Computed values

Q: What does DFT-r2SCAN give for the V_Nb^0 defect in NbPt3 [I4/mmm, #139] (supercell size: 36 atoms)?
A: The mean outward shift of the defect site's first shell of neighbours is -0.005 Å and the largest shift of a host atom is 0.051 Å.

Q: What does DFT-HSE06 give for the V_O^0 defect (next to 1 Ni and 2 Pt) in a sheet of Pt3NiO8 (supercell size: 36 atoms)?
A: The calculated widest gap near the Fermi level is 1.422 eV and the calculated gap between filled and empty levels is 1.422 eV.

Task: estimate the DFT-HSE06 result for Au6Ag5Cu [Immm, #71].
Answer: calculated band gap 0.0 eV

Task: estimate the HSE12 result for a (010)-oriented surface of Al5NP3As [Imm2, #44] (5.7 Å thick).
Answer: ionization potential 5.5 eV

Q: What does r2SCAN+D3(BJ) give for NaO3Cl [P213, #198]?
A: The calculated band gap is 6.2 eV.

Task: estimate the PBEsol+SOC result for CaMnRhP2 [I-4m2, #119].
Answer: density of states within about 0.2 eV of the Fermi level 0.432 states/eV per atom

Task: estimate the rev-vdW-DF2 result for Hf2Ti2Te3S3Se2 [P1, #1].
Answer: density 6.174 g/cm³, mean distance to the nearest neighbour 2.561 Å, lattice constant a 7.232 Å, lattice constant b 7.281 Å, lattice constant c 7.368 Å and mean distance from S to its 3 nearest neighbours 2.493 Å

Task: estimate the DFT-PBEsol result for the Hg_Ga defect in Li8Rh4AlGa3 [P-43m, #215] (1 out of 6).
Answer: density of states within about 0.4 eV of the Fermi level 0.331 states/eV per atom